DFT results

With r2SCAN+rVV10, we obtain for BaAs2P (C2) a shear modulus of 27 GPa and a Young's modulus of 67 GPa. Calculations on orthorhombic K2ZnSe2 (Ibam) with r2SCAN+rVV10 yield a shear modulus of 12 GPa and a Young's modulus of 30 GPa. Calculations on orthorhombic LiCuFeO4 (Imma) with r²SCAN yield a shear modulus of 46 GPa and a Young's modulus of 120 GPa. With r²SCAN, we obtain for orthorhombic Nb3GaSi (Cmmm) a shear modulus of 116 GPa and a Young's modulus of 289 GPa. Calculations on orthorhombic ZrReP (Pnma) with r²SCAN yield a shear modulus of 115 GPa and a Young's modulus of 295 GPa. With r²SCAN, we obtain for Ca3Ag2Ga9 (Pmmn) a shear modulus of 40 GPa and a Young's modulus of 99 GPa. With GGA-PBEsol, we obtain for fcc lead a shear modulus of 12 GPa and a Young's modulus of 34 GPa. Experimentally, Pb (Fm-3m) has a shear modulus of 5.59 GPa (fcc) and a Young's modulus of 16 GPa (fcc, 298 K). Calculations on orthorhombic Na4Ba3As4 (Immm) with r2SCAN+rVV10 yield a shear modulus of 25 GPa and a Young's modulus of 60 GPa. With r2SCAN+rVV10, we obtain for monoclinic TaTeS (P21/m) a shear modulus of 22 GPa and a Young's modulus of 57 GPa. Calculations on triclinic Cs3RbCu4(SO4)8 (P-1) with r2SCAN+U yield a shear modulus of 24 GPa and a Young's modulus of 58 GPa. With r2SCAN+U+rVV10, we obtain for rhombohedral Ni5O8 (R-3m) a shear modulus of 77 GPa and a Young's modulus of 193 GPa. Calculations on orthorhombic Ba3Pd6In5 (Immm) with r²SCAN yield a shear modulus of 17 GPa and a Young's modulus of 46 GPa. Calculations on orthorhombic Y4Ge5Si2 (C2221) with r²SCAN yield a shear modulus of 48 GPa and a Young's modulus of 121 GPa. With r2SCAN+rVV10, we obtain for monoclinic bismuth chromite (C2/c) a shear modulus of 84 GPa and a Young's modulus of 212 GPa. With GGA-PBEsol, we obtain for γ-titanium aluminide a shear modulus of 72 GPa and a Young's modulus of 180 GPa. Experiment gives TiAl (L1_0 (gamma), P4/mmm) a Young's modulus of 176.9 GPa (polycrystal, 298 K, single-phase, composition off-stoichiometric, as extruded, tensile test). Experiment gives TiAl (γ, P4/mmm) a shear modulus of 75.7 GPa (298 K). With r2SCAN+rVV10, we obtain for PtAu2 (P-3m1) a shear modulus of 41 GPa and a Young's modulus of 115 GPa. With r²SCAN, we obtain for cubic Ca6HfO8 (Fm-3m) a shear modulus of 74 GPa and a Young's modulus of 181 GPa. With r²SCAN, we obtain for monoclinic BaAlBO4 (P21/c) a shear modulus of 31 GPa and a Young's modulus of 80 GPa. With r2SCAN+rVV10, we obtain for Sb8Se3S9 (P-1) a shear modulus of 16 GPa and a Young's modulus of 41 GPa. Calculations on orthorhombic KAuHg3 (Cmcm) with r²SCAN yield a shear modulus of 5 GPa and a Young's modulus of 15 GPa. With r²SCAN, we obtain for triclinic Ca16MnSi7O32 (P1) a shear modulus of 53 GPa and a Young's modulus of 137 GPa. With r²SCAN, we obtain for TaPd23Sb12Te12 (R3) a shear modulus of 27 GPa and a Young's modulus of 76 GPa. With r2SCAN+U, we obtain for monoclinic PrVO3 (P21/c) a shear modulus of 78 GPa and a Young's modulus of 206 GPa. Calculations on rhombohedral Cu6MgS6 (R-3m) with r²SCAN yield a shear modulus of 26 GPa and a Young's modulus of 70 GPa. With r²SCAN, we obtain for rhombohedral ThHfZr2C4 (R3m) a shear modulus of 138 GPa and a Young's modulus of 337 GPa. Calculations on IrHgIn3 (Pm-3m) with r²SCAN yield a shear modulus of 29 GPa and a Young's modulus of 75 GPa. With r2SCAN+rVV10, we obtain for tetragonal Ti2Ni3Ir3 (P4mm) a shear modulus of 142 GPa and a Young's modulus of 361 GPa. Calculations on PtC6N4H12Cl2 (P-1) with r2SCAN+rVV10 yield a shear modulus of 6 GPa and a Young's modulus of 16 GPa. Calculations on tetragonal ErScIn6 (P4/mmm) with r2SCAN+rVV10 yield a shear modulus of 29 GPa and a Young's modulus of 76 GPa. With r2SCAN+rVV10, we obtain for tetragonal Na14AuCd (P4/mmm) a shear modulus of 4 GPa and a Young's modulus of 10 GPa. With r²SCAN, we obtain for cubic Sc2RuHg (Fm-3m) a shear modulus of 33 GPa and a Young's modulus of 90 GPa. With r²SCAN, we obtain for trigonal Hf4In2CN (P-3m1) a shear modulus of 91 GPa and a Young's modulus of 226 GPa.